1. monoclinic Hf2S2SnTe6Ti [P2/m]: rev-vdW-DF2 mean atomic volume 28.7 Å³/atom
2. Fe5Pd6Ge [Immm]: PBEsol mean atomic volume 13.4 Å³/atom